First-principles data

amorphous HfO2 with 6.7 OH per nm², carrying the product of Ru(tmm)(CO)3 → Ru(tmm)(CO)2* + CO, H2 adsorbed, 1.19 nm² cell; transition-state theory on ωB97M-V//r²SCAN+rVV10 (remark: not checked against measurements; one patch of a glass that a learned potential made); Arrhenius E$_{des}$ for intact molecular desorption at 250 °C 0.08 eV; log10 of the first-order rate constant for molecular desorption in s⁻¹ at 150 °C 12.0; log10 of the first-order rate constant for molecular desorption in s⁻¹ at 250 °C 12.2; log10 of the first-order rate constant for molecular desorption in s⁻¹ at 350 °C 12.4; log10 of the first-order rate constant for molecular desorption in s⁻¹ at 450 °C 12.4